Computed values

Q: What does HSE06 on r2SCAN geometries give for a Zn atom (bonded to 4 O; 3.47 Å from the defect) at an O vacancy (charge 0; the missing O was bonded to 1 In and 2 Zn; nearest metals In at 1.8 Å, Zn at 1.8 Å, Zn at 2.2 Å, Zn at 2.8 Å and In at 3.4 Å) in amorphous In-Ga-Zn oxide (In:Ga:Zn = 1:1:2) (remark: such values missed their lab check; a learned potential made the glass)?
A: The quadrupole coupling C_Q of ⁶⁷Zn is 12.9 MHz.

Task: estimate the r2SCAN result for a Zn atom (bonded to 4 O; 3.95 Å from the defect) at an O vacancy (charge +2; the missing O was bonded to 2 In and 2 Zn; nearest metals In at 2.2 Å, Zn at 2.5 Å, Zn at 2.5 Å, In at 2.7 Å and In at 3.2 Å) in amorphous In-Zn oxide (In:Zn = 1:3) (remark: such values missed their lab check; a learned potential made the glass; the sign means little, as η is near 1).
Answer: quadrupole coupling C_Q of ⁶⁷Zn 8.6 MHz and field-gradient asymmetry η 0.93

Q: What does HSE06 on r2SCAN geometries give for a Zn atom (bonded to 4 O; 3.66 Å from the defect) at an O vacancy holding one H (charge -1; as H on metal; the missing O was bonded to 3 In; nearest metals In at 1.9 Å, In at 2.2 Å, In at 2.4 Å, In at 2.5 Å and Ga at 3.6 Å) in non-crystalline In–Ga–Zn oxide with [In]:[Ga]:[Zn] = 5:1:6 (remark: such values missed their lab check; a learned potential made the glass; it may ionize in a larger cell; metals trap two of the electrons, and in HSE06 such forms are almost never as stable as charge +1; includes a lasting rearrangement of the glass)?
A: The quadrupole coupling C_Q of ⁶⁷Zn is 15.0 MHz.

Q: What does HSE06 on r2SCAN geometries give for a Zn atom (with a share of the trapped electrons; neighbours O at 1.92, 2.09 and 2.09 Å; nearest metal Zn at 2.32 Å; 2.51 Å from the defect) at interstitial H (charge -1; as a hydroxyl; nearest metals Zn at 2.4 Å, Zn at 2.4 Å, Zn at 2.5 Å, Zn at 2.5 Å and Ga at 2.6 Å) in reduced-density amorphous InGaZnO4 (ρ = 4.75 g cm⁻³) (remark: such values missed their lab check; a learned potential made the glass; it may ionize in a larger cell; metals trap two of the electrons, and in HSE06 such forms are almost never as stable as charge +1)?
A: The quadrupole coupling C_Q of ⁶⁷Zn is -24.1 MHz and the field-gradient asymmetry η is 0.58.

Q: What does LAK on r2SCAN geometries give for a Zn atom (bonded to 3 O; to 4 O without the defect; 2.29 Å from the defect) at an O vacancy holding one H (charge -1; as H on metal; the missing O was bonded to 1 In, 1 Ga and 2 Zn; nearest metals Ga at 1.9 Å, Zn at 2.0 Å, Zn at 2.3 Å, In at 2.9 Å and Zn at 3.5 Å) in non-crystalline In–Ga–Zn oxide with [In]:[Ga]:[Zn] = 1:3:6 (remark: such values missed their lab check; a learned potential made the glass; it may ionize in a larger cell; metals trap two of the electrons, and in HSE06 such forms are almost never as stable as charge +1)?
A: The quadrupole coupling C_Q of ⁶⁷Zn is 50.0 MHz.

Q: What does HSE06 on r2SCAN geometries give for a Zn atom (bonded to 4 O; 3.65 Å from the defect) at an O vacancy holding one H (charge +1; as H on metal; the missing O was bonded to 3 In and 1 Zn; nearest metals Zn at 2.1 Å, In at 2.1 Å, In at 2.6 Å, In at 3.1 Å and In at 3.2 Å) in amorphous In-Zn oxide (In:Zn = 1:2) (remark: such values missed their lab check; a learned potential made the glass)?
A: The quadrupole coupling C_Q of ⁶⁷Zn is 19.5 MHz.

Task: estimate the r2SCAN result for a Zn atom (bonded to 4 O; 3.70 Å from the defect) at interstitial H (charge -1; as a hydroxyl; nearest metals Zn at 2.2 Å, Zn at 2.4 Å, In at 2.6 Å, In at 2.6 Å and In at 2.7 Å) in amorphous In-Zn oxide (In:Zn = 1:1) (remark: such values missed their lab check; a learned potential made the glass; metals trap two of the electrons, and in HSE06 such forms are almost never as stable as charge +1; includes a lasting rearrangement of the glass).
Answer: quadrupole coupling C_Q of ⁶⁷Zn 11.7 MHz and field-gradient asymmetry η 0.66

Task: estimate the LAK on r2SCAN geometries result for a Zn atom (bonded to 4 O; 3.58 Å from the defect) at an O vacancy (charge +2; the missing O was bonded to 1 In and 2 Zn; nearest metals Zn at 2.2 Å, In at 2.6 Å, Zn at 2.9 Å, Zn at 3.2 Å and In at 3.2 Å) in non-crystalline In–Ga–Zn oxide with [In]:[Ga]:[Zn] = 3:1:2 (remark: such values missed their lab check; a learned potential made the glass).
Answer: quadrupole coupling C_Q of ⁶⁷Zn 20.3 MHz

Q: What does HSE06 on r2SCAN geometries give for a Zn atom (bonded to 5 O; 3.57 Å from the defect) at an O vacancy holding one H (charge -1; as H on metal; the missing O was bonded to 2 In and 2 Zn; nearest metals Zn at 1.9 Å, In at 1.9 Å, Zn at 2.3 Å, In at 2.6 Å and Zn at 3.7 Å) in non-crystalline In–Ga–Zn oxide with [In]:[Ga]:[Zn] = 2:1:3 (remark: such values missed their lab check; a learned potential made the glass; it may ionize in a larger cell; metals trap two of the electrons, and in HSE06 such forms are almost never as stable as charge +1)?
A: The quadrupole coupling C_Q of ⁶⁷Zn is 15.0 MHz.

Task: estimate the HSE06 on r2SCAN geometries result for a Zn atom (neighbours O at 1.92, 1.95, 1.98 and 2.04 Å; nearest metal Zn at 2.75 Å; 2.43 Å from the defect) at interstitial H (charge +1; as a hydroxyl; nearest metals Zn at 2.4 Å, Zn at 2.4 Å, Zn at 2.6 Å, Zn at 2.7 Å and Zn at 2.7 Å) in amorphous In-Zn-O with In:Zn = 1:5 (remark: such values missed their lab check; a learned potential made the glass).
Answer: quadrupole coupling C_Q of ⁶⁷Zn 18.3 MHz and field-gradient asymmetry η 0.70

Task: estimate the LAK on r2SCAN geometries result for a Zn atom (bonded to 5 O at 2.00 to 2.33 Å) in non-crystalline In–Ga–Zn oxide with [In]:[Ga]:[Zn] = 2:1:2 (defect-free, quenched sample 4) (remark: such values missed their lab check; a learned potential made the glass).
Answer: quadrupole coupling C_Q of ⁶⁷Zn -19.1 MHz

Q: What does LAK on r2SCAN geometries give for a Zn atom (bonded to 4 O; 3.58 Å from the defect) at interstitial H (charge -1; as H on metal; nearest metals Zn at 1.6 Å, Zn at 1.6 Å, Zn at 2.6 Å, Zn at 2.8 Å and Zn at 3.5 Å) in amorphous Ga-Zn oxide (Ga:Zn = 1:2) (remark: such values missed their lab check; a learned potential made the glass; usually not the lowest form at this charge; includes a lasting rearrangement of the glass)?
A: The quadrupole coupling C_Q of ⁶⁷Zn is -22.5 MHz.

Task: estimate the HSE06 on r2SCAN geometries result for a Zn atom (bonded to 4 O; 2.78 Å from the defect) (the lower in coupling of 2 such) at an O vacancy holding two H (charge 0; as two H on metals; the missing O was bonded to 1 In and 3 Zn; nearest metals Zn at 1.9 Å, Zn at 2.1 Å, In at 2.1 Å, Zn at 2.8 Å and Zn at 3.3 Å) in non-crystalline In–Ga–Zn oxide with [In]:[Ga]:[Zn] = 3:1:1 (remark: such values missed their lab check; a learned potential made the glass).
Answer: quadrupole coupling C_Q of ⁶⁷Zn -16.1 MHz

Q: What does HSE06 on r2SCAN geometries give for a Zn atom (bonded to 4 O at 1.92 to 1.97 Å) in non-crystalline In–Ga–Zn oxide with [In]:[Ga]:[Zn] = 1:1:4 (defect-free, quenched sample 2) (remark: such values missed their lab check; a learned potential made the glass)?
A: The quadrupole coupling C_Q of ⁶⁷Zn is -15.4 MHz.

Q: What does r2SCAN give for a Zn atom (neighbours O at 1.92, 1.94, 1.97 and 1.99 Å; nearest metal Ga at 3.16 Å; 2.46 Å from the defect) at interstitial H (charge +1; as a hydroxyl; nearest metals Zn at 2.5 Å, Zn at 2.7 Å, Ga at 2.8 Å, In at 2.8 Å and In at 2.9 Å) in non-crystalline In–Ga–Zn oxide with [In]:[Ga]:[Zn] = 2:2:1 (remark: such values missed their lab check; a learned potential made the glass)?
A: The quadrupole coupling C_Q of ⁶⁷Zn is -12.6 MHz and the field-gradient asymmetry η is 0.80.

Task: estimate the HSE06 on r2SCAN geometries result for a Zn atom (bonded to 4 O at 1.88 to 2.07 Å) in amorphous Ga-Zn-O with Ga:Zn = 1:5 (defect-free, quenched sample 2) (remark: such values missed their lab check; a learned potential made the glass).
Answer: quadrupole coupling C_Q of ⁶⁷Zn -16.9 MHz

Q: What does r2SCAN with semicore states give for a Zn atom (bonded to 4 O at 1.92 to 2.11 Å) in amorphous In-Ga-Zn oxide (In:Ga:Zn = 4:2:3) (defect-free, quenched sample 4) (remark: such values missed their lab check; a learned potential made the glass)?
A: The quadrupole coupling C_Q of ⁶⁷Zn is -25.4 MHz.

Task: estimate the LAK on r2SCAN geometries result for a Zn atom (bonded to 4 O at 1.94 to 2.03 Å) in amorphous Ga-Zn-O with Ga:Zn = 2:1 (defect-free, quenched sample 2) (remark: such values missed their lab check; a learned potential made the glass).
Answer: quadrupole coupling C_Q of ⁶⁷Zn 28.8 MHz

Task: estimate the LAK on r2SCAN geometries result for a Zn atom (bonded to 4 O at 1.88 to 2.10 Å) in amorphous Ga-Zn-O with Ga:Zn = 1:1 (defect-free, quenched sample 1) (remark: such values missed their lab check; a learned potential made the glass).
Answer: quadrupole coupling C_Q of ⁶⁷Zn -24.1 MHz

Task: estimate the r2SCAN result for a Zn atom (bonded to 4 O; 3.56 Å from the defect) at an O vacancy holding two H (charge +2; as one H on metal and a hydroxyl; the missing O was bonded to 4 In and 1 Zn; nearest metals Zn at 2.0 Å, In at 2.3 Å, In at 2.6 Å, In at 2.7 Å and In at 2.8 Å) in amorphous In-Zn-O with In:Zn = 5:1 (remark: such values missed their lab check; a learned potential made the glass).
Answer: quadrupole coupling C_Q of ⁶⁷Zn 18.4 MHz and field-gradient asymmetry η 0.73

Task: estimate the LAK on r2SCAN geometries result for a Zn atom (bonded to 5 O; 3.60 Å from the defect) at an O vacancy holding one H (charge -1; as H on metal; the missing O was bonded to 2 Ga and 1 Zn; nearest metals Zn at 1.2 Å, Ga at 1.8 Å, Ga at 2.2 Å, Zn at 3.1 Å and Zn at 3.6 Å) in non-crystalline In–Ga–Zn oxide with [In]:[Ga]:[Zn] = 1:3:2 (remark: such values missed their lab check; a learned potential made the glass; metals trap two of the electrons, and in HSE06 such forms are almost never as stable as charge +1; includes a lasting rearrangement of the glass; the sign means little, as η is near 1).
Answer: quadrupole coupling C_Q of ⁶⁷Zn -14.0 MHz

Q: What does r2SCAN give for a Zn atom (bonded to 4 O; 3.34 Å from the defect) at an O vacancy holding one H (charge +1; as H on metal; the missing O was bonded to 3 Ga; nearest metals Ga at 2.0 Å, Ga at 2.4 Å, Ga at 2.5 Å, Ga at 3.1 Å and Zn at 3.5 Å) in amorphous Ga-Zn oxide (Ga:Zn = 5:1) (remark: such values missed their lab check; a learned potential made the glass)?
A: The quadrupole coupling C_Q of ⁶⁷Zn is 38.6 MHz and the field-gradient asymmetry η is 0.82.

Q: What does r2SCAN give for a Zn atom (bonded to 4 O at 1.93 to 2.04 Å) in amorphous In-Ga-Zn oxide (In:Ga:Zn = 1:2:1) (defect-free, quenched sample 1) (remark: such values missed their lab check; a learned potential made the glass)?
A: The quadrupole coupling C_Q of ⁶⁷Zn is 33.7 MHz and the field-gradient asymmetry η is 0.25.